HfSn2Se6 (R-3), -1% biaxial strain in the (0001) plane
functional: rev-vdW-DF2
average volume per atom: 26.0 Å3/atom